Simulation summary

## Na2MgSnTe4 (C2)
r2SCAN+rVV10 with independent particles and G0W0's gap, where absorption reaches 1 per μm results
remark: by direct transitions alone, 0.26 eV above the indirect gap
E(α = 1 μm⁻¹): 2.46 eV

## In3VO6 (Ia-3), gap: own, wavelength: 589, thickness: 50
r2SCAN+U with independent particles and r2SCAN+U's gap, where absorption reaches 1 per μm results
remark: 1.50 eV above the gap
E(α = 1 μm⁻¹): 2.70 eV

## Mg2HgZnS4 (I-42m)
r2SCAN+rVV10 with independent particles and HSE06's gap, where absorption reaches 1 per μm results
E(α = 1 μm⁻¹): 2.86 eV

## GaTiTaO6 (P42nm)
r2SCAN with independent particles and HSE06's gap, where absorption reaches 1 per μm results
remark: 0.84 eV above the gap
E(α = 1 μm⁻¹): 4.40 eV

## Ga4V2O9 (P-3c1)
r2SCAN+U with independent particles and r2SCAN+U's gap, where absorption reaches 1 per μm results
remark: 1.24 eV above the gap
E(α = 1 μm⁻¹): 2.27 eV

## Li2BaTe2 (P-3m1)
r2SCAN+rVV10 with independent particles and HSE06's gap, where absorption reaches 1 per μm results
remark: by direct transitions alone, 0.48 eV above the indirect gap
E(α = 1 μm⁻¹): 3.33 eV

## CaMo2O4 (Fd-3m)
r2SCAN+U with independent particles and r2SCAN+U's gap, where absorption reaches 1 per μm results
remark: by direct transitions alone, 0.64 eV above the indirect gap
E(α = 1 μm⁻¹): 3.67 eV

## beta-AgVO3 (Cm)
r2SCAN+rVV10 with independent particles and HSE06's gap, where absorption reaches 1 per μm results
remark: by direct transitions alone, 0.16 eV above the indirect gap
E(α = 1 μm⁻¹): 2.90 eV